Hf₃GaN (Cmcm, no. 63) | r2SCAN | K_0 170 GPa
Bi2ZnO4 (P4/ncc), (001) surface | r2SCAN | hydrogen adsorption energy calculated with the r²SCAN functional 0.44 eV | chlorine adsorption energy calculated with the r²SCAN functional 0.03 eV | difference in adsorption energies (H minus Cl) at the r²SCAN level 0.42 eV
MgTiN₂ (R3̄m, no. 166) | r2SCAN | r2SCAN-calculated ε_inf 9.99
Cd₃Zn₁₂CoSe₁₆(110) surface (I4̄3m, no. 217) | r2SCAN | surface energy per unit area 0.40 J m-2
GaN | r2SCAN | ionisation energy of a hydrogen-like donor 28.5 meV | orbit radius of a donor electron in the hydrogenic model 25.6 Å | static dielectric constant for point-charge screening 9.9
CeCo2Ge2 (I4/mmm), (001) surface | r2SCAN | surface energy per unit area 1.35 J m-2
PuSi (Pnma), (211) surface | r2SCAN | surface energy per unit area 1.19 J m-2
Cu3VSe2S2 (Cmm2) | the study of doping limits (r2SCAN, against HSE06's band edges) | n-type Fermi-level limit below E_C -0.013 eV | E_F − E_V at the p-type doping limit -0.60 eV
ScSbS₃ (P2₁/m, no. 11) | HSE06 with spin-orbit coupling | calculated electronic band gap 1.31 eV
Pb₂MnWO₆ (Fm3̄m, no. 225) | r2SCAN+U | maximum magnetic moment on an individual atom 4.19 μB | volume magnetization μ_0M 0.00 T | ferromagnetic stabilization energy relative to the lowest competing magnetic order -10 meV per magnetic atom
Ca₂Sb₂O₇ (Imma, no. 74) | HSE06 (remark: without LO-TO splitting) | ω_max(Γ) 857 cm-1
ZrGeSb (P4/nmm) | r2SCAN+rVV10 | surface energy for the energetically favored orientation and termination 1.01 J m-2
ordered Sn₀.₇₅Si₀.₂₅(101) surface (P4̄m2, no. 115) | r2SCAN+rVV10 | surface energy per unit area 0.89 J m-2
NP-LaPdSn(101) surface | r2SCAN+rVV10 | surface energy per unit area 1.01 J m-2
LaPd₆Si₄ (P6̄m2, no. 187) | r2SCAN | K_0 165 GPa
NaPd₃Si₂ (Imm2, no. 44) | r2SCAN | calculated density 6.75 g/cm3 | energy relative to competing phases -69 meV per atom | cohesive energy 4.42 eV per atom | N(E_F) 0.20 per eV per atom; vs measured: density = 6.68 g/cm³ (orthorhombic, directly measured, not X-ray density)